Calculated properties

crystal  symmetry  system  functional  minimum anti-site pair energy [eV]
NaAcS<sub>2</sub>  I4<sub>1</sub>/amd, no. 141  -  r2SCAN  0.72
AgIn<sub>3</sub>As<sub>2</sub>Se<sub>2</sub>  P-4m2, no. 115  -  r2SCAN+rVV10  0.57
Ni<sub>3</sub>In  P6<sub>3</sub>/mmc, no. 194  -  r2SCAN  1.27
Cs<sub>2</sub>Te<sub>3</sub>  Immm, no. 71  elements: metals  r2SCAN+rVV10  1.88